Calculated properties

crystal  symmetry  theory  remark  mixing enthalpy with respect to C2/m In$_{3}$Au$_{2}$Sb$_{5}$ and C2/m In$_{3}$Au$_{2}$P$_{5}$ [meV per atom]
In3Au2Sb3P2  C2/m  PBEsol  doubtful: the cell and its end members may not have kept one structure  -5.102
In$_{3}$Au$_{2}$Sb$_{2}$P$_{3}$  Cm, monoclinic  r2SCAN  doubtful: the cell and its end members may not have kept one structure  22.52